* baddeleyite-type hafnia, complex formed by substitutional carbon on the oxygen site and substitutional niobium on the hafnium site (C_O–Nb_Hf), ground-state configuration in each charge state: HSE06 (remark: not checked against measurements) Ω_rel for q = -1 with E_F at the valence-band maximum 1.8 Å3, charge-state -1 relaxation volume, Fermi level pinned to the conduction band edge 1.8 Å3, linear strain dependence of the formation energy under in-plane biaxial tension on (001), defect charge -1, Fermi level pinned at the valence band edge -30 meV/%, dE^f/dε under [100] uniaxial tension, charge state -1, E_F = E_V -43 meV/%
* diamond-cubic germanium [#227], complex formed by a substitutional aluminum impurity and a monovacancy (Al_Ge–V_Ge), ground-state configuration in each charge state: DD-r2SCAN Ω_rel for q = -3 with E_F at the valence-band maximum -24.7 Å3, charge-state -3 relaxation volume, Fermi level pinned to the conduction band edge -48.0 Å3, linear strain dependence of the formation energy under in-plane biaxial tension on (001), defect charge -3, Fermi level pinned at the valence band edge 148 meV/%, strain sensitivity of the defect formation energy under [110] uniaxial tensile stress, signed minimum over orientations (q = -3, Fermi level at VBM) -4 meV/%, formation energy change per unit tensile strain under [110] uniaxial stress, highest value over orientations, q = -3, E_F at the valence band maximum 149 meV/%
* cubic yttria [#206], complex formed by substitutional zirconium on the yttrium site and substitutional zirconium on the yttrium site (Zr_Y–Zr_Y), ground-state configuration in each charge state: r²SCAN (remark: not checked against measurements) Ω_rel for q = -1 with E_F at the valence-band maximum -5.5 Å3, charge-state -1 relaxation volume, Fermi level pinned to the conduction band edge -9.9 Å3
* B1 magnesia, complex formed by substitutional aluminum on the magnesium site and substitutional gallium on the magnesium site (Al_Mg–Ga_Mg), ground-state configuration in each charge state: r²SCAN (remark: the pair may not be bound; not checked against measurements) Ω_rel for q = +2 with E_F at the valence-band maximum -2.1 Å3, charge-state +2 relaxation volume, Fermi level pinned to the conduction band edge 17.5 Å3, biaxial strain coefficient of the defect formation energy ((001) plane, tensile positive), lowest value over all orientations, charge state +2, Fermi energy at the valence-band edge 26 meV/%, largest (most positive) strain derivative of the formation energy among defect orientations, (001) biaxial tension, charge state +2, Fermi level at the valence band maximum 32 meV/%, strain sensitivity of the defect formation energy under [110] uniaxial tensile stress, signed minimum over orientations (q = +2, Fermi level at VBM) 6 meV/%, formation energy change per unit tensile strain under [110] uniaxial stress, highest value over orientations, q = +2, E_F at the valence band maximum 18 meV/%
* alpha-quartz SiO2 [P3221], S on O's site next to Zr on Si's site, in its lowest form at each charge: DD-r2SCAN (remark: depends on the cell's size; not checked against measurements) Ω_rel for q = +2 with E_F at the valence-band maximum 16.5 Å3, charge-state +2 relaxation volume, Fermi level pinned to the conduction band edge 57.9 Å3, linear strain dependence of the formation energy under in-plane biaxial tension on (001), defect charge +2, Fermi level pinned at the valence band edge -115 meV/%, strain sensitivity of the defect formation energy under [100] uniaxial tensile stress, signed minimum over orientations (q = +2, Fermi level at VBM) -182 meV/%, formation energy change per unit tensile strain under [100] uniaxial stress, highest value over orientations, q = +2, E_F at the valence band maximum 38 meV/%
* quartz-type germania, bromine interstitial (Brᵢ), most stable configuration on the diffusion path: PBEsol (remark: not checked against measurements) Ω_rel for q = +1 with E_F at the valence-band maximum 26.4 Å3, charge-state +1 relaxation volume, Fermi level pinned to the conduction band edge 31.4 Å3
* zinc blende gallium(III) arsenide, complex formed by substitutional beryllium on the gallium site and an arsenic vacancy (Be_Ga–V_As), ground-state configuration in each charge state: DD-r2SCAN Ω_rel for q = +2 with E_F at the valence-band maximum 10.6 Å3, charge-state +2 relaxation volume, Fermi level pinned to the conduction band edge 47.1 Å3, linear strain dependence of the formation energy under in-plane biaxial tension on (001), defect charge +2, Fermi level pinned at the valence band edge -57 meV/%, strain sensitivity of the defect formation energy under [110] uniaxial tensile stress, signed minimum over orientations (q = +2, Fermi level at VBM) -32 meV/%, formation energy change per unit tensile strain under [110] uniaxial stress, highest value over orientations, q = +2, E_F at the valence band maximum -24 meV/%
* C [Fd-3m], B on C's site next to O on C's site, in its lowest form at each charge: r²SCAN Ω_rel for q = +1 with E_F at the valence-band maximum 3.0 Å3, charge-state +1 relaxation volume, Fermi level pinned to the conduction band edge 3.8 Å3, linear strain dependence of the formation energy under in-plane biaxial tension on (001), defect charge +1, Fermi level pinned at the valence band edge -151 meV/%, strain sensitivity of the defect formation energy under [110] uniaxial tensile stress, signed minimum over orientations (q = +1, Fermi level at VBM) -86 meV/%, formation energy change per unit tensile strain under [110] uniaxial stress, highest value over orientations, q = +1, E_F at the valence band maximum -62 meV/%
* zircon (ZrSiO₄), complex formed by substitutional lanthanum on the zirconium site and an oxygen vacancy (La_Zr–V_O), ground-state configuration in each charge state: DD-r2SCAN (remark: not checked against measurements) Ω_rel for q = -1 with E_F at the valence-band maximum 12.1 Å3, charge-state -1 relaxation volume, Fermi level pinned to the conduction band edge 7.8 Å3, linear strain dependence of the formation energy under in-plane biaxial tension on (001), defect charge -1, Fermi level pinned at the valence band edge -222 meV/%, strain sensitivity of the defect formation energy under [100] uniaxial tensile stress, signed minimum over orientations (q = -1, Fermi level at VBM) -135 meV/%, formation energy change per unit tensile strain under [100] uniaxial stress, highest value over orientations, q = -1, E_F at the valence band maximum -76 meV/%
* cubic boron arsenide, complex formed by substitutional silicon on the boron site and a boron vacancy (Si_B–V_B), ground-state configuration in each charge state: HSE06 (remark: not checked against measurements) Ω_rel for q = -2 with E_F at the valence-band maximum 11.0 Å3, charge-state -2 relaxation volume, Fermi level pinned to the conduction band edge 13.2 Å3, biaxial strain coefficient of the defect formation energy ((001) plane, tensile positive), lowest value over all orientations, charge state -2, Fermi energy at the valence-band edge -155 meV/%, largest (most positive) strain derivative of the formation energy among defect orientations, (001) biaxial tension, charge state -2, Fermi level at the valence band maximum -147 meV/%, strain sensitivity of the defect formation energy under [110] uniaxial tensile stress, signed minimum over orientations (q = -2, Fermi level at VBM) -84 meV/%, formation energy change per unit tensile strain under [110] uniaxial stress, highest value over orientations, q = -2, E_F at the valence band maximum -63 meV/%
* monoclinic gallium(III) oxide, complex formed by substitutional calcium on the gallium site and the lithium interstitial (Ca_Ga–Liᵢ), ground-state configuration in each charge state: HSEsol (remark: not checked against measurements) Ω_rel for q = +1 with E_F at the valence-band maximum 16.4 Å3, charge-state +1 relaxation volume, Fermi level pinned to the conduction band edge 23.5 Å3
* w-aluminum nitride, complex formed by substitutional lithium on the aluminum site and substitutional magnesium on the aluminum site (Li_Al–Mg_Al), ground-state configuration in each charge state: DD-r2SCAN (remark: the spin is unsure; not checked against measurements) relaxation volume of the defect with charge 0 9.4 Å3, dE_f/dε for biaxial strain in the (001) plane, tension positive, q = 0 -248 meV/%, lowest slope of formation energy vs. tensile strain among defect orientations, uniaxial stress along [100], charge 0 -89 meV/%, strain derivative of the defect formation energy for uniaxial stress along [100] (tensile strain positive), charge state 0, maximum over defect orientations -88 meV/%
* α-Al2O3 [R-3c], Ge on Al's site next to La on Al's site, in its lowest form at each charge: DD-r2SCAN (remark: not checked against measurements) Ω_rel for q = +1 with E_F at the valence-band maximum 18.9 Å3, charge-state +1 relaxation volume, Fermi level pinned to the conduction band edge 26.9 Å3, linear strain dependence of the formation energy under in-plane biaxial tension on (001), defect charge +1, Fermi level pinned at the valence band edge -592 meV/%, dE^f/dε under [100] uniaxial tension, charge state +1, E_F = E_V -209 meV/%
* 4H-silicon carbide, complex formed by substitutional boron on the carbon site and substitutional vanadium on the silicon site, ground-state configuration in each charge state: r²SCAN (remark: not checked against measurements) Ω_rel for q = -1 with E_F at the valence-band maximum 8.3 Å3, charge-state -1 relaxation volume, Fermi level pinned to the conduction band edge 7.9 Å3, linear strain dependence of the formation energy under in-plane biaxial tension on (001), defect charge -1, Fermi level pinned at the valence band edge -260 meV/%, strain sensitivity of the defect formation energy under [100] uniaxial tensile stress, signed minimum over orientations (q = -1, Fermi level at VBM) -109 meV/%, formation energy change per unit tensile strain under [100] uniaxial stress, highest value over orientations, q = -1, E_F at the valence band maximum -94 meV/%
* cubic elemental silver [#225], vacant Ag site at the coherent twin boundary lying on the (111) plane: r2SCAN (VASP) ΔV_rel at a site remote from the fault plane -10.8 Å3
* HfZrO4 [Pc], Al on Hf's site next to Ti on Hf's site, an ordered alloy, in its lowest form at each charge: r²SCAN (remark: not checked against measurements) Ω_rel for q = -1 with E_F at the valence-band maximum -4.8 Å3, charge-state -1 relaxation volume, Fermi level pinned to the conduction band edge -6.9 Å3, linear strain dependence of the formation energy under in-plane biaxial tension on (001), defect charge -1, Fermi level pinned at the valence band edge 49 meV/%, dE^f/dε under [100] uniaxial tension, charge state -1, E_F = E_V -26 meV/%
* monoclinic zirconium dioxide, complex formed by substitutional fluorine on the oxygen site and substitutional scandium on the zirconium site (F_O–Sc_Zr), ground-state configuration in each charge state: DD-r2SCAN (remark: not checked against measurements) relaxation volume of the defect with charge 0 -0.2 Å3, dE_f/dε for biaxial strain in the (001) plane, tension positive, q = 0 18 meV/%, dE_f/dε (uniaxial stress ∥ [100], tensile ε > 0, q = 0) -8 meV/%
* rhombohedral LaAlO3 [R-3c], Hf on Al's site next to Sr on La's site, in its lowest form at each charge: HSEsol (remark: rough, as the host's stress is far from linear; not checked against measurements) relaxation volume of the defect with charge 0 15.5 Å3, dE_f/dε for biaxial strain in the (001) plane, tension positive, q = 0 -321 meV/%, lowest slope of formation energy vs. tensile strain among defect orientations, uniaxial stress along [100], charge 0 -68 meV/%, strain derivative of the defect formation energy for uniaxial stress along [100] (tensile strain positive), charge state 0, maximum over defect orientations -49 meV/%
* cubic palladium [#225], phosphorus interstitial (Pᵢ), lowest-energy site, P coordinated by 6 Pd: r²SCAN (remark: run without spin, though r2SCAN would give the crystal moments; rough, from a coarse k-mesh) Ω_rel 19.5 Å3
* wurtzite gallium(III) nitride, complex formed by substitutional arsenic on the nitrogen site and the lithium interstitial (As_N–Liᵢ), ground-state configuration in each charge state: DD-r2SCAN (remark: the pair may not be bound; not checked against measurements) Ω_rel for q = +2 with E_F at the valence-band maximum 22.0 Å3, charge-state +2 relaxation volume, Fermi level pinned to the conduction band edge 34.0 Å3, linear strain dependence of the formation energy under in-plane biaxial tension on (001), defect charge +2, Fermi level pinned at the valence band edge -463 meV/%, strain sensitivity of the defect formation energy under [100] uniaxial tensile stress, signed minimum over orientations (q = +2, Fermi level at VBM) -179 meV/%, formation energy change per unit tensile strain under [100] uniaxial stress, highest value over orientations, q = +2, E_F at the valence band maximum -144 meV/%
* β-silicon nitride, complex formed by substitutional germanium on the silicon site and a silicon-on-nitrogen antisite (Ge_Si–Si_N), ground-state configuration in each charge state: DD-r2SCAN (remark: not checked against measurements) Ω_rel for q = -1 with E_F at the valence-band maximum 12.5 Å3, charge-state -1 relaxation volume, Fermi level pinned to the conduction band edge 10.3 Å3, linear strain dependence of the formation energy under in-plane biaxial tension on (001), defect charge -1, Fermi level pinned at the valence band edge -279 meV/%, strain sensitivity of the defect formation energy under [100] uniaxial tensile stress, signed minimum over orientations (q = -1, Fermi level at VBM) -242 meV/%, formation energy change per unit tensile strain under [100] uniaxial stress, highest value over orientations, q = -1, E_F at the valence band maximum 124 meV/%
* C-type scandia, lanthanum interstitial (Laᵢ), most stable configuration on the diffusion path: HSE06 (remark: a rival form or path lies close; not checked against measurements) Ω_rel for q = +3 with E_F at the valence-band maximum 20.2 Å3, charge-state +3 relaxation volume, Fermi level pinned to the conduction band edge 24.1 Å3
* tetragonal tantalum metal [#136], sulfur interstitial migration, highest saddle for diffusion along [001], S coordinated by 6 Ta, host Ta off lattice sites: r²SCAN (remark: rough, from a coarse k-mesh) Ω_rel 16.8 Å3
* tetragonal rutile stannic oxide, iron interstitial (Feᵢ), most stable configuration on the diffusion path: HSE06 (remark: not checked against measurements) Ω_rel for q = +3 with E_F at the valence-band maximum 10.9 Å3, charge-state +3 relaxation volume, Fermi level pinned to the conduction band edge 37.4 Å3